Computed values

LiBC (P63/mmc), (11-20) surface, 5.5 Å film
functional: PBE
conduction band minimum below the vacuum level: 3.37 eV

(1 1 0)-oriented Ru2NbTa surface (P4/mmm), 4.3 Å thick film
functional: r²SCAN
electronic density of states near the Fermi level (within about 0.2 eV): 0.908 states/eV per atom

Zr2N (P42/mnm)
functional: r²SCAN
electronic density of states near the Fermi level (within about 0.2 eV): 0.451 states/eV per atom

TiZrTe3Se, 2D sheet
functional: r2SCAN+SOC
electronic density of states near the Fermi level (within about 0.4 eV): 0.304 states/eV per atom

Bi4Se5Te (C2/m), 2D sheet, layer count 2
functional: PBE+D3(BJ)
IP: 5.52 eV

TlGaGe2Te2 (R3m), sheet, 1 layer
functional: PBE+D3(BJ)
average distance from each atom to its closest neighbor: 2.613 Å
out-of-plane distance between the outermost atoms: 8.715 Å
a: 4.156 Å

LaS (Immm)
functional: WC
electronic density of states near the Fermi level (within about 0.4 eV): 0.529 states/eV per atom

tetragonal WSi2 (I4/mmm), (110) surface, 11.4 Å film
functional: PBE
average distance from each atom to its closest neighbor: 2.550 Å
film thickness t from the outermost nuclear positions: 9.222 Å
smallest interatomic separation: 2.511 Å